{"compound": "interstitial H in amorphous In-Zn-O with an In/Zn atomic ratio of 1/1", "method": "HSE06 (relaxed in HSE06)", "remark": "a learned potential made the glass; not checked against measurements; only 6 of 28 sites gave a value; in r2SCAN it would probably ionise first at some sites; a larger cell would probably lower r2SCAN's barrier at most sites", "standard deviation over sites of the lowest single-hop barrier (charge -1, from H on metal to a hydroxyl) [eV]": 0.20}
{"compound": "SiClOCH(CH₂N(CH₃)₂)(CH₃) adsorbate on the Ni-terminated δ-Ni₂Si(100) slab (bulk lattice constants b < a < c)", "method": "rev-vdW-DF2", "remark": "this method missed its lab check", "formation energy (against CH4(g), NH3(g), H2O(g), SiH4(g), HCl(g) and H2(g)) [eV]": 0.44}
{"compound": "amorphous WO₃ surface bearing 4.1 OH groups per square nanometer, a model of the native oxide on W metal", "system": "reaction O-[C3H9Si]* + HfCl4 → O-HfCl3* + [C3H9Si]Cl at a full inhibitor layer of (dimethylamino)trimethylsilane (bound by SiMe3(NMe2) + H* → SiC3H9* + C2H7N; 2.7 per nm²), 1.46 nm² cell", "method": "ωB97M-V//r2SCAN+rVV10", "remark": "not checked against measurements; from a constrained structure, not a true saddle; one patch of a glass that a learned potential made", "transition-state energy (relative to the separated reactants) [eV]": 1.33, "activation barrier (from the adsorbed state) [eV]": 1.81}
{"compound": "alpha-quartz silica", "space_group": "P3₂21", "system": "(N_O + Cuᵢ) complex, charge +1, spin 1/2, about C1 symmetry, nucleus: O with 2 Si at 1.67 to 1.68 Å and 1 Cu at 1.93 Å, 1.93 Å from the atom with the most spin", "method": "DFT-HSE06", "net p spin on the atom (in its PAW sphere) [electrons]": 0.013}
{"compound": "gas-phase dissociation AlH2(tBu)⁺ → AlH(tBu) + H⁺", "method": "ωB97M-V//ωB97X-D3(BJ)", "remark": "not checked against measurements", "dissociation energy at 0 K [eV]": 9.02}
{"compound": "IrO(MeCp) adsorbed on Ir(211)", "method": "optB88-vdW//rev-vdW-DF2", "remark": "the same calculation in rev-vdW-DF2 missed its lab check", "formation energy (against Ir(s), CH4(g), H2O(g) and H2(g)) [eV]": 4.81}
{"compound": "LaAlO₃ perovskite", "system": "stress-free, space group Imma, pseudocubic axes a ≤ b ≤ c, single domain at 0 K and fixed strain", "method": "DFT (LDA)", "lowest principal static permittivity": 24.1, "middle principal static permittivity": 25.0, "highest principal static permittivity": 26.9}
{"compound": "Cu_3 on Si(100)-(2×1) fully terminated by H at one H per dimer atom", "system": "lowest form found, unreacted with the surface", "method": "DFT-PBEsol", "remark": "the same calculation in r2SCAN+rVV10 missed its lab check; rests on an intact structure that is metastable against reacting with the surface; the flat form isn't level", "energy per atom relative to the bulk metal [eV]": 1.26, "binding energy per atom against free atoms (positive if bound) [eV]": 2.82}
{"compound": "WC-type tantalum nitride", "system": "Al_Ta", "method": "DFT-PBEsol", "remark": "not checked against measurements", "lowest principal value of the elastic dipole (positive if it expands the crystal) [eV]": -4.4, "middle principal value of the elastic dipole (positive if it expands the crystal) [eV]": -4.4, "highest principal value of the elastic dipole (positive if it expands the crystal) [eV]": -3.6}
{"compound": "gas-phase protonolysis TS for SiH₃N(CH₃)₂ + HCOOH → SiH₃OCHO + HN(CH₃)₂", "system": "singlet path", "method": "ωB97X-D3(BJ)", "H-N distance (forming bond) [Å]": 1.25, "H-N Mayer bond order (forming bond)": 0.50}
{"compound": "wurtzite AlN with Sc on 8.33% of the cation sites", "system": "(0001) film at -2% biaxial strain, one quasi-random Al44Sc4N48 cell", "method": "HSE06 on r2SCAN+rVV10 geometries", "remark": "this method missed its lab check", "calculated band gap (counting any defect levels) [eV]": 5.8}
{"compound": "bare Ru(0001)", "system": "Se atom (bonded to 2 H, and to Ru of the surface) of intact adsorbed H2Se, coverage 0.99 per nm²", "method": "RPBE ΔSCF on r2SCAN+rVV10 geometries", "remark": "not checked against measurements; at best metastable, as a reacted form is lower", "core-level Se 3d5/2 binding-energy shift (relative to Se bonded to 2 H in gaseous H2Se, after adding the adsorbate-free surface's work function) [eV]": -1.53}
{"compound": "regular O atom near the a-HfO₂/a-In₃GaZn₂O₈ interface", "system": "1.6 Å into the amorphous In3GaZn2O8 from interface 2, total charge +1, reaction: O-H → H on another O, sought towards the channel's middle", "method": "DFT-HSE06", "remark": "one path at one site in one model; a doubtful saddle; no saddle lies above both ends; the reactants have a lower arrangement; not checked against measurements", "forward barrier [eV]": 0.31}
{"compound": "the reaction AlCl2* → AlCl* + Cl* on Al-terminated γ-TiAl(110)", "method": "optB88-vdW//rev-vdW-DF2", "remark": "the same calculation in rev-vdW-DF2 missed its lab check", "activation barrier from the adsorbed reactant [eV]": 0.30}
{"compound": "silicon-rich amorphous SiN:H network in which H makes up 13% of the atoms (Si₅₂N₅₆H₁₆ cell)", "system": "one H2O molecule, at one cell's lowest site, centred 2.32 Å from the nearest atom of the undisturbed glass, closest contact H to N 1.83 Å", "method": "rev-vdW-DF2 on r2SCAN+rVV10 geometries", "remark": "not checked against measurements; the glass is a bond-switching model; for the intact gas, which may also react with the glass", "solution energy (from the free gas, negative if bound) [eV]": -0.54}
{"compound": "bare amorphous HfO2", "system": "reaction Hf(NEtMe)4 → Hf(NEtMe)3* + NEtMe* (Hf(NEtMe)4 = tetrakis(ethylmethylamido)hafnium), 1.19 nm² cell", "method": "r2SCAN+rVV10", "remark": "not checked against measurements; one patch of a glass that a learned potential made", "reaction energy (from the separated reactants to the adsorbed products, with the surface annealed) [eV]": -4.46}
{"compound": "cubic boron nitride", "system": "Nᵢ, charge +1, spin 1, about D2d symmetry, nucleus: N with 4 B at 1.52 to 1.58 Å, 2.25 Å from the atom with the most spin, mean of 8 alike", "method": "PBEsol on HSE06 geometries", "isotropic ¹⁴N hyperfine coupling a [MHz]": 4.02, "axial ¹⁴N hyperfine coupling b (A∥ = a + 2b) [MHz]": 1.45, "net spin on the atom (in its Voronoi cell) [electrons]": 0.043}
{"compound": "tantalum", "space_group": "Im-3m", "system": "Clᵢ, most stable site, Cl next to 6 Ta", "method": "DFT-r2SCAN", "vibrational energy ħω of Cl in the fixed host (lowest of three modes) [meV]": 37, "vibrational energy ħω of Cl in the fixed host (middle of three modes) [meV]": 37, "vibrational energy ħω of Cl in the fixed host (highest of three modes) [meV]": 65}
{"compound": "molybdenum disilicide", "space_group": "I4/mmm", "system": "cleavage on the (001) plane, C11b structure, cut between atomic planes 1.33 Å apart, with Si outermost on both sides", "method": "DFT-r2SCAN", "traction (at a rigid opening of 0.15 Å) [GPa]": 19.7, "traction (at a rigid opening of 0.3 Å) [GPa]": 30.0, "traction (at a rigid opening of 0.45 Å) [GPa]": 34.6, "traction (at a rigid opening of 0.6 Å) [GPa]": 35.5, "traction (at a rigid opening of 0.8 Å) [GPa]": 33.7, "traction (at a rigid opening of 1.05 Å) [GPa]": 28.8}
{"compound": "3C-SiC", "system": "Mn on C's site, charge +1, 2 unpaired electrons, Mn relaxed off the site, like an interstitial beside a vacancy, no free-carrier scattering, 1e20 defects/cm³", "method": "PBEsol (partly with r2SCAN force constants) + T-matrix and Boltzmann transport", "remark": "the same calculation in r2SCAN missed its lab check on dopants that give free carriers; leaves out scattering by the defect's spin or reorientation; from a small supercell, whose images affect the defect strongly", "mean phonon-defect scattering rate from the mass change alone (2 THz) [ns⁻¹]": 0.20, "mean phonon-defect scattering rate from the mass change alone (3 THz) [ns⁻¹]": 1.2, "mean phonon-defect scattering rate from the mass change alone (4 THz) [ns⁻¹]": 5.5, "mean phonon-defect scattering rate from the mass change alone (6 THz) [ns⁻¹]": 77, "mean phonon-defect scattering rate from the mass change alone (8 THz) [ns⁻¹]": 93, "mean phonon-defect scattering rate from the mass change alone (12 THz) [ns⁻¹]": 47}
{"compound": "amorphous Si₃N₄ with surface densities of 4.3 NH₂ and 4.3 NH per nm²", "system": "bis(ethylcyclopentadienyl)ruthenium adsorbed on a full inhibitor layer of acetic acid (bound by AcOH + NH2* → C2H3O2* + NH3; 4.3 per nm²), 1.16 nm² cell", "method": "r2SCAN+rVV10", "remark": "not checked against measurements; one patch of a glass that a learned potential made; the slab has a lower form", "molecular adsorption energy (negative if bound) [eV]": -0.85}
{"compound": "N on O's site in amorphous In-Ga-Zn oxide (In:Ga:Zn = 4:2:3)", "system": "at an O site originally bonded to Ga at 1.88 Å, Zn at 2.05 Å, Zn at 2.06 Å, In at 2.41 Å", "method": "HISS", "remark": "a learned potential made the glass; not checked against measurements, and a related check on crystals missed; one site in one model", "reaction energy of filling the O vacancy (negative if favourable) (from ½N2, charge 0 when empty and -1 when filled, Fermi level at the conduction band minimum) [eV]": -1.27, "reaction energy of filling the O vacancy (negative if favourable) (from ½N2, charge +2 when empty and -1 when filled, Fermi level at the conduction band minimum) [eV]": -2.58}
{"compound": "wurtzite GaN with Ca on 16.7% of the cation sites and Ti on 16.7% of the cation sites", "system": "stress-free, one quasi-random Ga32Ca8Ti8N48 cell", "method": "r2SCAN+rVV10", "remark": "not checked against measurements", "electromechanical coupling kt² [%]": 4.4}
{"compound": "the gas-phase reaction Ba(OiPr)2 → Ba(OH)(OiPr) + propene", "method": "r2SCAN-D4//PBE0-D3(BJ)", "remark": "not checked against measurements", "activation enthalpy at 298 K (one step) [kJ/mol]": 247.5}
{"compound": "interstitial H in amorphous In-Ga oxide (In:Ga = 1:1)", "system": "180-atom sample no. 5", "method": "DFT-r2SCAN", "remark": "a learned potential made the glass; not checked against measurements; the RPA puts such levels lower in energy; the trap may ionise in a larger cell", "transition level below conduction band (+1/-1, between each charge's most stable site) [eV]": -0.83}
{"compound": "gaseous AlH2(SiMe3)", "method": "PBE0-D3(BJ)", "dipole moment [D]": 1.16, "HOMO energy [eV]": -6.78, "calculated HOMO-LUMO gap [eV]": 4.95, "zero-point energy [kJ/mol]": 324.9, "standard entropy at 298 K [J/(mol K)]": 407, "harmonic wavenumber of the strongest infrared band [cm-1]": 1876}
{"compound": "wurtzite AlN with 4.17% Yb on the cation sublattice", "system": "stress-free, one quasi-random Al46Yb2N48 cell", "method": "DFT-r2SCAN", "remark": "the same calculation in r2SCAN+rVV10 missed its lab check", "electromechanical coupling kt² [%]": 7.3}
{"compound": "free-standing ZrO₂ slab (parent phase: polar orthorhombic Pca21, orientation: (101), cation layers: 8)", "system": "polar axis c, with 1 × (O replaced by 2 F) on each face per 37 Å² cell, faces named by its polarization as cut", "method": "r2SCAN+rVV10", "remark": "not checked against measurements; the film left that phase as it relaxed, and what it became depends on the search", "excess energy per surface area (mean of both faces, relative to the crystal and free HF and H2O at 0 K) [J/m²]": 0.525, "energy relative to the bulk monoclinic (P21/c) phase and free HF and H2O at 0 K [meV per cation]": 186.6, "energy change from the bare film (per O replaced by 2 F, taking up HF and giving off H2O, negative if favorable) [eV]": -3.746, "vacuum level at the polarization's positive face minus that at its negative face [eV]": 0.00}
{"compound": "slab model of the tetragonal Hf₀.₅Zr₀.₅O₂ (101) surface (P42/nmc, free-standing, 5 cation layers)", "system": "indexed on a 3.6 × 3.6 × 5.2 Å cell, Hf and Zr in alternate planes, with 2 H2O taken up on each face per 45 Å² cell", "method": "r2SCAN+rVV10", "remark": "not checked against measurements; it may have no barrier to the lower form; sensitive to the arrangement of H; only metastable; the k-mesh can miss a band edge", "ionisation energy (face with the higher vacuum level) [eV]": 6.89, "ionisation energy (face with the lower vacuum level) [eV]": 6.47, "electron affinity (face with the higher vacuum level) [eV]": 2.30, "electron affinity (face with the lower vacuum level) [eV]": 1.88, "calculated band gap (counting any surface states) [eV]": 4.6}
{"compound": "germanium-I", "system": "(B_Ge + Hᵢ) complex, at the measured lattice, charge 0, C3v symmetry, atom: the defect's H, with 1 B and 1 Ge as neighbours", "method": "DFT-r2SCAN", "bond angle B-H-Ge [degrees]": 180}
{"compound": "monoclinic (P21/c) Hf0.5Zr0.5O2 with La on 6.25% of the cation sites and compensating vacancies on 1.56% of the O sites", "system": "clamped to the polar phase's (001) plane at -2% biaxial strain, in its own lowest orientation, one quasi-random Hf15Zr15La2O63 cell", "method": "DFT-r2SCAN", "remark": "not checked against measurements", "energy relative to the polar Pca21 film [meV per formula unit]": -16.5}
{"compound": "Lu₄NiGa₁₂", "space_group": "Im-3m", "system": "r2SCAN structure", "method": "HSE06 + Boltzmann transport with a constant relaxation time", "remark": "the same calculation in r2SCAN missed its lab check on Hall coefficients for a constant mean free path; the mean Hall coefficient's sign depends on the scattering that is assumed", "ordinary weak-field Hall coefficient at 295 K (negative if electron-like) [×10⁻¹⁰ m³/C]": -3.86}